Formula  Symmetry  Functional  Result  experimental value
Bi3ScO6  R-3  r2SCAN  density ρ 7.95 g/cm³; decomposition energy (negative if stable) 59 meV atom⁻¹; cohesive energy Ec 4.66 eV atom⁻¹  -
NaFe(CO3)(SeO3)  R3  r2SCAN+U  density ρ 3.79 g/cm³; decomposition energy (negative if stable) 58 meV atom⁻¹  -
KSbO3  Pm-3m  r2SCAN  density ρ 5.57 g/cm³; cohesive energy Ec 4.08 eV atom⁻¹; density of states at the Fermi level 0.035 per eV per atom  -
trititanium aluminide  I4/mmm  r2SCAN  density ρ 4.22 g/cm³; decomposition energy (negative if stable) 26 meV atom⁻¹; density of states at the Fermi level 0.73 per eV per atom  Ti3Al (P63/mmc): density = 4.2 g/cm³
ZnPt3O7  R-3  r2SCAN  density ρ 9.60 g/cm³; decomposition energy (negative if stable) 44 meV atom⁻¹; cohesive energy Ec 4.26 eV atom⁻¹  -
Bi7Cu8Au(P2Se6)8  C2  HSE06+D3  density ρ 5.76 g/cm³  -
DyAgS2  R-3m  HSE06  density ρ 5.13 g/cm³; decomposition energy (negative if stable) 16 meV atom⁻¹  -
Ge2Te3  R-3m  r2SCAN+D4  density ρ 6.32 g/cm³; decomposition energy (negative if stable) 53 meV atom⁻¹; density of states at the Fermi level 0.54 per eV per atom  -
Co2MnN3  Cc  r2SCAN  density ρ 5.94 g/cm³; decomposition energy (negative if stable) 103 meV atom⁻¹; cohesive energy Ec 4.61 eV atom⁻¹; density of states at the Fermi level 0.51 per eV per atom  -
Ca4As2Se  I-42d  r2SCAN  density ρ 3.65 g/cm³; decomposition energy (negative if stable) -5 meV atom⁻¹; cohesive energy Ec 4.03 eV atom⁻¹  -
Zr2GeAs  Cmcm  r2SCAN  density ρ 6.99 g/cm³; decomposition energy (negative if stable) 46 meV atom⁻¹; cohesive energy Ec 5.59 eV atom⁻¹; density of states at the Fermi level 0.52 per eV per atom  -
Zr5Ge3Te  Cmcm  r2SCAN  density ρ 7.48 g/cm³; decomposition energy (negative if stable) 68 meV atom⁻¹; cohesive energy Ec 5.58 eV atom⁻¹; density of states at the Fermi level 0.36 per eV per atom  -
SrZn3O4  Cmc21  r2SCAN+rVV10  density ρ 5.50 g/cm³; decomposition energy (negative if stable) 69 meV atom⁻¹; cohesive energy Ec 4.25 eV atom⁻¹  -
Ti7N9  P4/mmm  r2SCAN  density ρ 4.78 g/cm³; decomposition energy (negative if stable) 90 meV atom⁻¹; cohesive energy Ec 6.39 eV atom⁻¹; density of states at the Fermi level 0.42 per eV per atom  -
La2TeO6  P212121  PBEsol  density ρ 6.20 g/cm³  -
Mg3Zn15Ge2F40  P1  r2SCAN  density ρ 4.62 g/cm³; decomposition energy (negative if stable) 41 meV atom⁻¹; cohesive energy Ec 3.87 eV atom⁻¹  -